{"formula": "Mn2YKO6", "sg": "No. 26", "xc": "r²SCAN", "largest local moment [μ_B]": 2.35, "net magnetization [T]": 0.00, "energy change from FM to the most stable non-FM ordering [meV per magnetic atom]": -76}
{"formula": "WLaO3", "sg": "No. 167", "xc": "r²SCAN", "largest local moment [μ_B]": 1.07, "net magnetization [T]": 0.00}
{"formula": "Ni2F5", "sg": "No. 15", "xc": "r2SCAN+U", "largest local moment [μ_B]": 1.71, "net magnetization [T]": 0.00, "energy change from FM to the most stable non-FM ordering [meV per magnetic atom]": -6}
{"formula": "V2Cu4O9", "sg": "No. 1", "xc": "r²SCAN", "largest local moment [μ_B]": 0.63, "net magnetization [T]": 0.00, "energy change from FM to the most stable non-FM ordering [meV per magnetic atom]": -35.4}